Within r2SCAN+U, PuFeCaO6 (P-31c) is found to have a ΔEf of -2.36 eV/atom.